Relaxed structures from a DFT study of SiH3N(CH3)2 adsorbed on Si-terminated PtSi(011) (axes b < a < c) precovered with 3.8 CH3 per nm²

They can include metastable forms and reference structures, such as a clean host or a free molecule. Learned potentials proposed many of the starting structures, and made any amorphous part.

A slab (C6H18Pt48Si48), relaxed in rev-vdW-DF2 with the first 48 atoms held:
120
Lattice="13.2958 0 0 -5.9615 11.8844 0 0 0 25" pbc="T T F"
Si 6.135 1.099 6
Si 12.101 1.52 6
Si 1.321 4.07 6
Si 7.286 4.491 6
Si -3.494 7.041 6
Si 2.472 7.462 6
Si 4.988 10.012 6
Si -2.342 10.433 6
Pt 3.877 0.831 6.859
Pt 8.06 2.352 6.859
Pt -0.938 3.802 6.859
Pt 3.245 5.323 6.859
Pt 7.544 6.773 6.859
Pt -1.569 8.294 6.859
Pt 2.729 9.744 6.859
Pt 6.912 11.265 6.859
Pt 10.164 0.376 7.21
Pt 1.167 1.826 7.21
Pt 5.35 3.347 7.21
Pt 9.648 4.797 7.21
Pt 0.535 6.318 7.21
Pt 4.834 7.768 7.21
Pt -4.279 9.289 7.21
Pt 0.019 10.739 7.21
Si 7.906 0.108 8.069
Si 10.422 2.658 8.069
Si 3.091 3.079 8.069
Si 5.607 5.629 8.069
Si -1.723 6.051 8.069
Si 0.793 8.601 8.069
Si 6.758 9.022 8.069
Si -4.021 11.572 8.069
Si 4.608 0.151 9.099
Si 7.124 2.701 9.099
Si -0.206 3.122 9.099
Si 2.31 5.672 9.099
Si 8.275 6.093 9.099
Si -2.505 8.643 9.099
Si 3.461 9.065 9.099
Si 5.977 11.615 9.099
Pt 0.567 0.984 9.958
Pt 4.866 2.433 9.958
Pt 9.049 3.955 9.958
Pt 0.051 5.405 9.958
Pt 4.234 6.926 9.958
Pt 8.533 8.376 9.958
Pt -0.58 9.897 9.958
Pt 3.719 11.347 9.958
Pt 6.939 0.476 10.266
Pt 11.181 1.96 10.27
Pt 2.127 3.443 10.27
Pt 6.371 4.928 10.265
Pt -2.692 6.417 10.264
Pt 1.543 7.905 10.256
Pt 5.8 9.383 10.256
Pt -3.261 10.872 10.269
Si 2.85 1.297 11.077
Si 8.935 1.647 11.082
Si -1.965 4.274 11.084
Si 4.129 4.614 11.077
Si 6.524 7.237 11.114
Si -0.696 7.588 11.111
Si 1.678 10.214 11.091
Si 7.802 10.538 11.096
Si -0.451 1.198 12.299
Si 5.51 1.626 12.298
Si 8.036 4.183 12.305
Si 0.697 4.579 12.29
Si 3.23 7.125 12.282
Si 9.188 7.577 12.295
Si -1.582 10.111 12.291
Si 4.35 10.55 12.292
Pt 0.893 6.885 13.016
Pt 5.189 8.346 13.022
Pt 10.499 0.968 13.067
Pt 1.537 2.384 13.066
Pt 5.696 3.936 13.065
Pt 10.024 5.372 13.053
Pt -3.925 9.879 13.088
Pt 0.388 11.318 13.097
Pt 3.566 0.404 13.153
Pt 7.818 1.888 13.163
Pt -1.258 3.379 13.168
Pt 3.013 4.835 13.159
Pt 7.24 6.36 13.215
Pt -1.805 7.835 13.207
Pt 2.399 9.307 13.152
Pt 6.665 10.783 13.158
Si 1.291 0.149 14.129
Si 3.798 2.699 14.135
Si 9.765 3.127 14.134
Si -1.01 5.686 14.125
Si 4.962 6.095 14.125
Si 7.47 8.64 14.144
Si 0.13 9.054 14.149
Si 2.646 11.619 14.128
C 0.896 0.311 15.966
C 4.14 2.464 15.984
C 9.394 3.345 15.978
C -0.635 5.487 15.963
C 4.592 6.35 15.957
C 2.989 11.32 15.958
H -0.068 0.826 16.098
H 0.174 4.756 16.105
H 3.6 6.809 16.078
H 3.865 10.664 16.069
H 4.174 1.396 16.244
H 5.108 2.916 16.244
H 9.058 4.375 16.168
H 8.604 2.654 16.306
H -0.323 6.457 16.378
H 5.352 7.015 16.395
H 2.119 10.835 16.424
H -5.128 11.196 16.422
H 9.157 0.385 16.472
H 1.68 0.892 16.475
H -1.531 5.141 16.5
H 4.606 5.388 16.49
H 3.347 2.952 16.571
H 10.305 3.15 16.565

A slab (C6H18Pt48Si48), relaxed in rev-vdW-DF2 with the first 48 atoms held:
120
Lattice="13.2958 0 0 -5.9615 11.8844 0 0 0 25" pbc="T T F"
Si 6.135 1.099 6
Si 12.101 1.52 6
Si 1.321 4.07 6
Si 7.286 4.491 6
Si -3.494 7.041 6
Si 2.472 7.462 6
Si 4.988 10.012 6
Si -2.342 10.433 6
Pt 3.877 0.831 6.859
Pt 8.06 2.352 6.859
Pt -0.938 3.802 6.859
Pt 3.245 5.323 6.859
Pt 7.544 6.773 6.859
Pt -1.569 8.294 6.859
Pt 2.729 9.744 6.859
Pt 6.912 11.265 6.859
Pt 10.164 0.376 7.21
Pt 1.167 1.826 7.21
Pt 5.35 3.347 7.21
Pt 9.648 4.797 7.21
Pt 0.535 6.318 7.21
Pt 4.834 7.768 7.21
Pt -4.279 9.289 7.21
Pt 0.019 10.739 7.21
Si 7.906 0.108 8.069
Si 10.422 2.658 8.069
Si 3.091 3.079 8.069
Si 5.607 5.629 8.069
Si -1.723 6.051 8.069
Si 0.793 8.601 8.069
Si 6.758 9.022 8.069
Si -4.021 11.572 8.069
Si 4.608 0.151 9.099
Si 7.124 2.701 9.099
Si -0.206 3.122 9.099
Si 2.31 5.672 9.099
Si 8.275 6.093 9.099
Si -2.505 8.643 9.099
Si 3.461 9.065 9.099
Si 5.977 11.615 9.099
Pt 0.567 0.984 9.958
Pt 4.866 2.433 9.958
Pt 9.049 3.955 9.958
Pt 0.051 5.405 9.958
Pt 4.234 6.926 9.958
Pt 8.533 8.376 9.958
Pt -0.58 9.897 9.958
Pt 3.719 11.347 9.958
Pt 6.94 0.473 10.267
Pt 11.176 1.962 10.258
Pt 2.131 3.442 10.268
Pt 6.373 4.928 10.264
Pt -2.689 6.415 10.267
Pt 1.548 7.904 10.258
Pt 5.798 9.384 10.268
Pt -3.256 10.87 10.264
Si 2.857 1.294 11.077
Si 8.935 1.644 11.115
Si -1.983 4.268 11.097
Si 4.133 4.613 11.076
Si 6.524 7.236 11.077
Si -0.694 7.586 11.115
Si 1.684 10.211 11.097
Si 7.801 10.555 11.076
Si -0.42 1.179 12.295
Si 5.537 1.616 12.306
Si 8.062 4.164 12.288
Si 0.71 4.576 12.286
Si 3.248 7.122 12.295
Si 9.204 7.558 12.306
Si -1.567 10.106 12.288
Si 4.378 10.518 12.286
Pt 10.534 0.941 13.018
Pt 5.706 3.925 13.048
Pt 0.905 6.883 13.018
Pt -3.923 9.868 13.049
Pt 1.552 2.379 13.062
Pt 10.033 5.371 13.102
Pt 5.219 8.321 13.063
Pt 0.405 11.313 13.102
Pt 3.577 0.398 13.151
Pt 7.837 1.893 13.222
Pt -1.247 3.362 13.162
Pt 3.022 4.826 13.158
Pt 7.244 6.34 13.151
Pt -1.792 7.835 13.222
Pt 2.421 9.304 13.162
Pt 6.69 10.769 13.158
Si 1.306 0.136 14.13
Si 3.817 2.689 14.132
Si -0.997 5.679 14.124
Si 4.973 6.078 14.13
Si 7.484 8.631 14.132
Si 2.671 11.621 14.124
Si 9.775 3.108 14.154
Si 0.147 9.051 14.154
C 0.909 0.352 15.963
C 4.164 2.456 15.979
C -0.641 5.434 15.959
C 4.575 6.293 15.962
C 7.832 8.397 15.979
C 3.026 11.376 15.959
H -0.118 0.732 16.076
H 0.218 4.759 16.09
H 3.549 6.676 16.075
H 3.885 10.702 16.091
H 5.219 2.686 16.188
H 8.891 8.612 16.184
H 3.968 1.419 16.288
H 7.621 7.365 16.291
H 9.217 0.463 16.424
H 1.602 1.072 16.421
H -0.411 6.404 16.424
H 5.268 7.012 16.422
H -1.521 4.993 16.452
H 4.656 5.331 16.488
H 2.146 10.935 16.452
H -4.968 11.274 16.489
H 3.524 3.132 16.567
H 7.204 9.085 16.566

A slab (C6H18Pt48Si48), relaxed in rev-vdW-DF2 with the first 48 atoms held:
120
Lattice="13.2958 0 0 -5.9615 11.8844 0 0 0 25" pbc="T T F"
Si 6.135 1.099 6
Si 12.101 1.52 6
Si 1.321 4.07 6
Si 7.286 4.491 6
Si -3.494 7.041 6
Si 2.472 7.462 6
Si 4.988 10.012 6
Si -2.342 10.433 6
Pt 3.877 0.831 6.859
Pt 8.06 2.352 6.859
Pt -0.938 3.802 6.859
Pt 3.245 5.323 6.859
Pt 7.544 6.773 6.859
Pt -1.569 8.294 6.859
Pt 2.729 9.744 6.859
Pt 6.912 11.265 6.859
Pt 10.164 0.376 7.21
Pt 1.167 1.826 7.21
Pt 5.35 3.347 7.21
Pt 9.648 4.797 7.21
Pt 0.535 6.318 7.21
Pt 4.834 7.768 7.21
Pt -4.279 9.289 7.21
Pt 0.019 10.739 7.21
Si 7.906 0.108 8.069
Si 10.422 2.658 8.069
Si 3.091 3.079 8.069
Si 5.607 5.629 8.069
Si -1.723 6.051 8.069
Si 0.793 8.601 8.069
Si 6.758 9.022 8.069
Si -4.021 11.572 8.069
Si 4.608 0.151 9.099
Si 7.124 2.701 9.099
Si -0.206 3.122 9.099
Si 2.31 5.672 9.099
Si 8.275 6.093 9.099
Si -2.505 8.643 9.099
Si 3.461 9.065 9.099
Si 5.977 11.615 9.099
Pt 0.567 0.984 9.958
Pt 4.866 2.433 9.958
Pt 9.049 3.955 9.958
Pt 0.051 5.405 9.958
Pt 4.234 6.926 9.958
Pt 8.533 8.376 9.958
Pt -0.58 9.897 9.958
Pt 3.719 11.347 9.958
Pt 6.941 0.471 10.265
Pt 11.178 1.961 10.254
Pt 2.125 3.445 10.265
Pt 6.362 4.933 10.256
Pt -2.685 6.415 10.266
Pt 1.557 7.901 10.271
Pt 5.795 9.383 10.267
Pt -3.257 10.872 10.27
Si 2.855 1.299 11.083
Si 8.939 1.641 11.11
Si -1.98 4.267 11.096
Si 4.123 4.614 11.116
Si 6.499 7.237 11.092
Si -0.686 7.585 11.08
Si 1.705 10.212 11.081
Si 7.797 10.553 11.075
Si -0.411 1.183 12.293
Si 5.532 1.605 12.296
Si 8.076 4.152 12.285
Si 0.723 4.59 12.305
Si 3.237 7.133 12.29
Si 9.19 7.558 12.299
Si -1.582 10.104 12.3
Si 4.373 10.516 12.288
Pt 10.54 0.941 13.014
Pt 5.724 3.912 13.005
Pt 1.555 2.392 13.069
Pt 10.034 5.366 13.097
Pt 7.238 6.327 13.148
Pt 0.886 6.896 13.057
Pt 5.212 8.333 13.099
Pt -3.929 9.867 13.066
Pt 0.404 11.299 13.063
Pt 3.568 0.399 13.163
Pt 7.84 1.872 13.211
Pt -1.241 3.36 13.156
Pt 3.024 4.854 13.222
Pt -1.797 7.815 13.162
Pt 2.422 9.31 13.157
Pt 6.686 10.777 13.156
Si 1.304 0.137 14.135
Si 3.824 2.7 14.125
Si 9.779 3.099 14.145
Si -0.999 5.668 14.129
Si 4.964 6.078 14.138
Si 7.478 8.634 14.128
Si 0.156 9.058 14.135
Si 2.674 11.609 14.126
C 0.927 0.343 15.979
C 4.231 2.487 15.954
C -0.69 5.395 15.969
C 7.791 8.358 15.967
C -0.222 9.262 15.979
C 3.086 11.4 15.955
H 5.122 1.852 16.062
H 0.278 4.894 16.117
H 8.7 7.755 16.107
H 3.965 10.747 16.061
H 13.19 0.039 16.203
H -1.29 9.084 16.177
H 1.049 1.396 16.273
H 0.024 10.284 16.304
H 9.273 0.498 16.395
H 4.436 3.471 16.402
H -1.488 4.767 16.391
H 6.938 7.824 16.412
H 3.391 2.015 16.486
H -0.675 6.359 16.498
H 7.919 9.323 16.48
H 2.244 10.946 16.498
H 0.377 8.546 16.561
H -4.342 11.608 16.57

A slab (C6H18Pt48Si48), relaxed in rev-vdW-DF2 with the first 48 atoms held:
120
Lattice="13.2958 0 0 -5.9615 11.8844 0 0 0 25" pbc="T T F"
Si 6.135 1.099 6
Si 12.101 1.52 6
Si 1.321 4.07 6
Si 7.286 4.491 6
Si -3.494 7.041 6
Si 2.472 7.462 6
Si 4.988 10.012 6
Si -2.342 10.433 6
Pt 3.877 0.831 6.859
Pt 8.06 2.352 6.859
Pt -0.938 3.802 6.859
Pt 3.245 5.323 6.859
Pt 7.544 6.773 6.859
Pt -1.569 8.294 6.859
Pt 2.729 9.744 6.859
Pt 6.912 11.265 6.859
Pt 10.164 0.376 7.21
Pt 1.167 1.826 7.21
Pt 5.35 3.347 7.21
Pt 9.648 4.797 7.21
Pt 0.535 6.318 7.21
Pt 4.834 7.768 7.21
Pt -4.279 9.289 7.21
Pt 0.019 10.739 7.21
Si 7.906 0.108 8.069
Si 10.422 2.658 8.069
Si 3.091 3.079 8.069
Si 5.607 5.629 8.069
Si -1.723 6.051 8.069
Si 0.793 8.601 8.069
Si 6.758 9.022 8.069
Si -4.021 11.572 8.069
Si 4.608 0.151 9.099
Si 7.124 2.701 9.099
Si -0.206 3.122 9.099
Si 2.31 5.672 9.099
Si 8.275 6.093 9.099
Si -2.505 8.643 9.099
Si 3.461 9.065 9.099
Si 5.977 11.615 9.099
Pt 0.567 0.984 9.958
Pt 4.866 2.433 9.958
Pt 9.049 3.955 9.958
Pt 0.051 5.405 9.958
Pt 4.234 6.926 9.958
Pt 8.533 8.376 9.958
Pt -0.58 9.897 9.958
Pt 3.719 11.347 9.958
Pt 6.938 0.477 10.27
Pt 11.178 1.958 10.264
Pt 2.13 3.442 10.256
Pt 6.362 4.931 10.267
Pt -2.685 6.414 10.255
Pt 1.55 7.904 10.266
Pt 5.79 9.391 10.27
Pt -3.262 10.872 10.266
Si 2.849 1.298 11.115
Si 8.937 1.647 11.079
Si -1.968 4.27 11.109
Si 4.128 4.598 11.092
Si 6.511 7.245 11.075
Si -0.686 7.571 11.096
Si 1.7 10.216 11.08
Si 7.789 10.562 11.084
Si -0.473 1.207 12.295
Si 5.496 1.635 12.29
Si 8.013 4.168 12.289
Si 0.664 4.625 12.285
Si 3.209 7.147 12.3
Si 9.15 7.591 12.293
Si -1.61 10.132 12.304
Si 4.353 10.543 12.3
Pt 1.504 2.414 13.003
Pt 9.983 5.386 13.017
Pt 10.491 0.97 13.061
Pt 5.685 3.938 13.099
Pt 2.983 4.85 13.147
Pt 0.871 6.92 13.099
Pt 5.193 8.339 13.068
Pt -3.947 9.891 13.07
Pt 0.379 11.312 13.054
Pt 3.556 0.422 13.221
Pt 7.809 1.883 13.154
Pt -1.268 3.391 13.21
Pt 7.209 6.352 13.157
Pt -1.828 7.824 13.156
Pt 2.404 9.326 13.164
Pt 6.664 10.796 13.164
Si 1.272 0.173 14.125
Si 3.779 2.705 14.138
Si 9.754 3.136 14.126
Si -1.041 5.673 14.146
Si 4.938 6.097 14.128
Si 7.447 8.656 14.136
Si 0.125 9.079 14.129
Si 2.636 11.627 14.134
C 0.894 0.455 15.951
H -0.057 0.998 16.049
C 9.4 3.38 15.962
C 4.549 6.245 15.968
C 7.805 8.407 15.978
C -0.274 9.251 15.963
C 2.981 11.393 15.983
H 8.394 3.805 16.096
H 3.624 6.822 16.111
H -1.217 9.804 16.087
H 8.13 7.375 16.174
H 3.983 11.772 16.227
H 8.604 9.09 16.302
H 2.934 10.33 16.26
H 1.697 1.057 16.404
H 10.143 4.07 16.39
H 4.413 5.242 16.399
H -0.381 8.254 16.417
H 9.453 2.419 16.494
H 5.372 6.753 16.491
H 0.527 9.801 16.479
H -5.148 11.382 16.487
H 8.194 0.064 16.569
H 6.897 8.615 16.564

A slab (C8H27NPt48Si49), relaxed in rev-vdW-DF2 with the first 48 atoms held:
133
Lattice="13.2958 0 0 -5.9615 11.8844 0 0 0 27.5" pbc="T T F"
Si 6.135 1.099 6
Si 12.101 1.52 6
Si 1.321 4.07 6
Si 7.286 4.491 6
Si -3.494 7.041 6
Si 2.472 7.462 6
Si 4.988 10.012 6
Si -2.342 10.433 6
Pt 3.877 0.831 6.859
Pt 8.06 2.352 6.859
Pt -0.938 3.802 6.859
Pt 3.245 5.323 6.859
Pt 7.544 6.773 6.859
Pt -1.569 8.294 6.859
Pt 2.729 9.744 6.859
Pt 6.912 11.265 6.859
Pt 10.164 0.376 7.21
Pt 1.167 1.826 7.21
Pt 5.35 3.347 7.21
Pt 9.648 4.797 7.21
Pt 0.535 6.318 7.21
Pt 4.834 7.768 7.21
Pt -4.279 9.289 7.21
Pt 0.019 10.739 7.21
Si 7.906 0.108 8.069
Si 10.422 2.658 8.069
Si 3.091 3.079 8.069
Si 5.607 5.629 8.069
Si -1.723 6.051 8.069
Si 0.793 8.601 8.069
Si 6.758 9.022 8.069
Si -4.021 11.572 8.069
Si 4.608 0.151 9.099
Si 7.124 2.701 9.099
Si -0.206 3.122 9.099
Si 2.31 5.672 9.099
Si 8.275 6.093 9.099
Si -2.505 8.643 9.099
Si 3.461 9.065 9.099
Si 5.977 11.615 9.099
Pt 0.567 0.984 9.958
Pt 4.866 2.433 9.958
Pt 9.049 3.955 9.958
Pt 0.051 5.405 9.958
Pt 4.234 6.926 9.958
Pt 8.533 8.376 9.958
Pt -0.58 9.897 9.958
Pt 3.719 11.347 9.958
Pt 6.936 0.473 10.262
Pt 11.185 1.958 10.278
Pt 2.129 3.435 10.279
Pt 6.37 4.931 10.267
Pt -2.69 6.41 10.284
Pt 1.544 7.9 10.254
Pt 5.794 9.386 10.267
Pt -3.259 10.87 10.27
Si 2.853 1.291 11.083
Si 8.941 1.641 11.065
Si -1.964 4.265 11.089
Si 4.131 4.612 11.083
Si 6.523 7.239 11.08
Si -0.706 7.601 11.112
Si 1.682 10.21 11.086
Si 7.795 10.557 11.079
Si -0.443 1.198 12.304
Si 5.498 1.625 12.296
Si 8.05 4.165 12.291
Si 0.719 4.548 12.255
Si 3.254 7.114 12.287
Si 9.193 7.564 12.308
Si -1.583 10.109 12.288
Si 4.366 10.537 12.291
Pt 0.905 6.865 12.984
Pt 10.512 0.962 13.079
Pt 7.814 1.864 13.132
Pt 1.538 2.381 13.088
Pt 5.704 3.931 13.065
Pt 10.019 5.37 13.109
Pt 5.212 8.332 13.057
Pt 2.41 9.291 13.143
Pt -3.931 9.87 13.058
Pt 0.392 11.318 13.079
Pt 3.557 0.397 13.166
Pt -1.257 3.387 13.205
Pt 3.016 4.825 13.176
Pt 7.234 6.341 13.164
Pt -1.796 7.837 13.245
Pt 6.673 10.784 13.156
Si -0.967 5.683 14.036
Si 1.284 0.138 14.135
Si 3.821 2.692 14.141
Si 9.735 3.097 14.132
Si 4.964 6.086 14.13
Si 7.471 8.642 14.125
Si 2.658 11.602 14.108
Si 0.146 9.092 14.151
C 9.121 3.261 15.927
H 0.399 3.703 15.947
H 1.515 5.8 15.854
C 2.992 11.272 15.941
C 0.843 0.342 15.965
H -0.133 0.845 16.047
C 4.247 2.426 15.968
H 8.408 4.098 15.973
N -0.596 5.579 16.006
C 4.568 6.361 15.963
H 3.775 7.121 16.045
C 7.794 8.423 15.986
H 3.822 10.555 16.031
H 4.939 1.576 16.06
H 0.633 7.332 16.112
H 8.586 2.346 16.218
H -1.361 3.582 16.159
H 7.85 7.356 16.247
H 8.745 8.904 16.258
H 4.738 3.319 16.38
C -0.471 4.151 16.449
H 4.227 5.435 16.447
H 10.029 5.889 16.376
C 0.678 6.27 16.392
H 2.094 10.84 16.409
H 9.233 0.311 16.469
H 1.604 0.944 16.483
H 5.459 6.733 16.492
H -5.189 11.246 16.459
H 3.343 2.209 16.558
H -1.824 7.887 16.635
H 6.979 8.887 16.563
H 9.924 3.44 16.658
Si -1.985 6.434 16.867
H -0.335 4.119 17.542
H 0.825 6.172 17.48
H -1.751 6.074 18.3

A slab (C8H27NPt48Si49), relaxed in rev-vdW-DF2 with the first 48 atoms held:
133
Lattice="13.2958 0 0 -5.9615 11.8844 0 0 0 27.5" pbc="T T F"
Si 6.135 1.099 6
Si 12.101 1.52 6
Si 1.321 4.07 6
Si 7.286 4.491 6
Si -3.494 7.041 6
Si 2.472 7.462 6
Si 4.988 10.012 6
Si -2.342 10.433 6
Pt 3.877 0.831 6.859
Pt 8.06 2.352 6.859
Pt -0.938 3.802 6.859
Pt 3.245 5.323 6.859
Pt 7.544 6.773 6.859
Pt -1.569 8.294 6.859
Pt 2.729 9.744 6.859
Pt 6.912 11.265 6.859
Pt 10.164 0.376 7.21
Pt 1.167 1.826 7.21
Pt 5.35 3.347 7.21
Pt 9.648 4.797 7.21
Pt 0.535 6.318 7.21
Pt 4.834 7.768 7.21
Pt -4.279 9.289 7.21
Pt 0.019 10.739 7.21
Si 7.906 0.108 8.069
Si 10.422 2.658 8.069
Si 3.091 3.079 8.069
Si 5.607 5.629 8.069
Si -1.723 6.051 8.069
Si 0.793 8.601 8.069
Si 6.758 9.022 8.069
Si -4.021 11.572 8.069
Si 4.608 0.151 9.099
Si 7.124 2.701 9.099
Si -0.206 3.122 9.099
Si 2.31 5.672 9.099
Si 8.275 6.093 9.099
Si -2.505 8.643 9.099
Si 3.461 9.065 9.099
Si 5.977 11.615 9.099
Pt 0.567 0.984 9.958
Pt 4.866 2.433 9.958
Pt 9.049 3.955 9.958
Pt 0.051 5.405 9.958
Pt 4.234 6.926 9.958
Pt 8.533 8.376 9.958
Pt -0.58 9.897 9.958
Pt 3.719 11.347 9.958
Pt 6.939 0.467 10.281
Pt 11.173 1.956 10.265
Pt 2.126 3.445 10.269
Pt 6.369 4.928 10.268
Pt -2.693 6.413 10.26
Pt 1.557 7.9 10.28
Pt 5.794 9.377 10.274
Pt -3.26 10.872 10.266
Si 2.853 1.298 11.078
Si 8.925 1.657 11.109
Si -1.985 4.268 11.09
Si 4.125 4.617 11.082
Si 6.52 7.234 11.079
Si -0.687 7.582 11.063
Si 1.706 10.208 11.088
Si 7.795 10.556 11.079
Si -0.417 1.181 12.291
Si 5.526 1.627 12.303
Si 8.045 4.167 12.284
Si 0.696 4.594 12.296
Si 3.221 7.141 12.305
Si 9.166 7.565 12.295
Si -1.578 10.108 12.286
Si 4.387 10.498 12.258
Pt 10.536 0.92 13.028
Pt 1.547 2.393 13.064
Pt 5.696 3.935 13.05
Pt 10.017 5.376 13.077
Pt 0.879 6.903 13.086
Pt -1.814 7.806 13.13
Pt 5.205 8.326 13.078
Pt -3.923 9.87 13.063
Pt 0.389 11.315 13.101
Pt 3.571 0.399 13.155
Pt 7.83 1.894 13.228
Pt -1.262 3.353 13.152
Pt 3.005 4.846 13.164
Pt 7.225 6.341 13.162
Pt 2.413 9.328 13.204
Pt 6.693 10.774 13.174
Si 2.686 11.62 14.045
Si 1.312 0.144 14.125
Si 3.81 2.702 14.123
Si -1.02 5.661 14.113
Si 4.954 6.085 14.134
Si 7.484 8.632 14.135
Si 0.105 9.051 14.122
Si 9.759 3.15 14.166
H 5.652 11.106 15.811
C -0.47 9.228 15.934
C 0.994 0.399 15.976
C 4.17 2.467 15.976
C -0.734 5.371 15.959
C 4.55 6.295 15.972
C 7.834 8.409 15.989
H -1.555 9.048 15.976
H 3.674 9.474 15.992
N 3.026 11.508 16.015
H 0.192 1.143 16.109
H 0.213 4.83 16.107
H 3.576 6.797 16.075
H 4.274 1.399 16.217
H 10.861 1.605 16.201
H 5.108 2.978 16.238
H 8.159 7.379 16.196
H 8.632 9.097 16.306
H 1.931 9.692 16.269
H -0.283 10.238 16.325
H 6.963 0.164 16.413
H 8.111 1.524 16.417
H -1.56 4.769 16.367
Si 10.689 0.162 16.488
H 1.903 0.793 16.453
H 4.492 5.316 16.47
H -0.687 6.327 16.499
H 5.325 6.899 16.468
C 2.922 10.092 16.502
H -5.25 11.344 16.473
H 3.349 2.89 16.576
H 0.028 8.489 16.582
H 6.926 8.621 16.576
C 7.973 0.477 16.716
H 3.081 10.068 17.592
H 8.09 0.369 17.806
H 4.708 11.815 17.969

A slab (C8H27NPt48Si49), relaxed in rev-vdW-DF2 with the first 48 atoms held:
133
Lattice="13.2958 0 0 -5.9615 11.8844 0 0 0 27.5" pbc="T T F"
Si 6.135 1.099 6
Si 12.101 1.52 6
Si 1.321 4.07 6
Si 7.286 4.491 6
Si -3.494 7.041 6
Si 2.472 7.462 6
Si 4.988 10.012 6
Si -2.342 10.433 6
Pt 3.877 0.831 6.859
Pt 8.06 2.352 6.859
Pt -0.938 3.802 6.859
Pt 3.245 5.323 6.859
Pt 7.544 6.773 6.859
Pt -1.569 8.294 6.859
Pt 2.729 9.744 6.859
Pt 6.912 11.265 6.859
Pt 10.164 0.376 7.21
Pt 1.167 1.826 7.21
Pt 5.35 3.347 7.21
Pt 9.648 4.797 7.21
Pt 0.535 6.318 7.21
Pt 4.834 7.768 7.21
Pt -4.279 9.289 7.21
Pt 0.019 10.739 7.21
Si 7.906 0.108 8.069
Si 10.422 2.658 8.069
Si 3.091 3.079 8.069
Si 5.607 5.629 8.069
Si -1.723 6.051 8.069
Si 0.793 8.601 8.069
Si 6.758 9.022 8.069
Si -4.021 11.572 8.069
Si 4.608 0.151 9.099
Si 7.124 2.701 9.099
Si -0.206 3.122 9.099
Si 2.31 5.672 9.099
Si 8.275 6.093 9.099
Si -2.505 8.643 9.099
Si 3.461 9.065 9.099
Si 5.977 11.615 9.099
Pt 0.567 0.984 9.958
Pt 4.866 2.433 9.958
Pt 9.049 3.955 9.958
Pt 0.051 5.405 9.958
Pt 4.234 6.926 9.958
Pt 8.533 8.376 9.958
Pt -0.58 9.897 9.958
Pt 3.719 11.347 9.958
Pt 6.942 0.465 10.261
Pt 11.18 1.954 10.26
Pt 2.124 3.447 10.267
Pt 6.366 4.93 10.267
Pt -2.69 6.422 10.284
Pt 1.544 7.898 10.279
Pt 5.79 9.387 10.268
Pt -3.27 10.87 10.274
Si 2.845 1.303 11.078
Si 8.945 1.625 11.088
Si -1.967 4.271 11.063
Si 4.122 4.618 11.079
Si 6.517 7.242 11.079
Si -0.697 7.588 11.102
Si 1.718 10.205 11.111
Si 7.784 10.556 11.078
Si -0.437 1.186 12.292
Si 5.479 1.638 12.289
Si 8.036 4.168 12.293
Si 0.69 4.605 12.288
Si 3.215 7.147 12.305
Si 9.182 7.562 12.307
Si -1.638 10.107 12.263
Si 4.361 10.545 12.281
Pt 0.342 11.312 13.01
Pt 10.519 0.967 13.076
Pt 7.803 1.861 13.149
Pt 1.533 2.403 13.061
Pt -1.259 3.361 13.128
Pt 5.687 3.934 13.061
Pt 10.02 5.368 13.082
Pt 0.884 6.908 13.095
Pt 5.199 8.337 13.051
Pt -3.953 9.864 13.075
Pt 3.535 0.402 13.169
Pt 3.001 4.848 13.161
Pt 7.221 6.34 13.159
Pt -1.797 7.828 13.238
Pt 2.429 9.335 13.234
Pt 6.669 10.784 13.161
Si 0.14 9.102 14.05
Si 1.267 0.166 14.133
Si 3.79 2.704 14.128
Si 9.759 3.119 14.109
Si -1.014 5.631 14.13
Si 4.947 6.094 14.124
Si 7.45 8.637 14.13
Si 2.685 11.626 14.142
C 9.339 3.274 15.947
C -0.57 5.149 15.92
H -2.648 10.028 15.929
C 0.849 0.42 15.964
H 5.247 2.11 16.043
C 4.207 2.462 15.961
H 0.521 5.015 15.987
C 4.58 6.295 15.979
C 7.792 8.351 15.97
N -0.069 9.327 16.022
H -0.454 11.427 15.962
H -0.232 0.595 16.071
H 8.339 3.72 16.053
H 8.636 7.652 16.081
H -1.038 4.186 16.169
H 3.601 5.858 16.229
H 4.564 7.363 16.243
H 1.255 10.986 16.225
H 0.773 7.385 16.31
H -2.188 7.595 16.252
H 1.383 1.297 16.358
H 3.542 1.724 16.432
H 9.338 2.276 16.413
H 4.122 3.417 16.501
H 10.066 3.917 16.465
H 6.912 7.907 16.457
H 1.923 8.735 16.454
H 8.031 9.299 16.474
C 0.215 10.727 16.479
H 5.357 5.788 16.572
Si -1.804 8.988 16.559
H -4.839 11.421 16.561
H -0.894 5.893 16.663
C 0.902 8.403 16.694
H 0.077 10.79 17.57
H 0.742 8.424 17.784
H -1.701 9.184 18.041
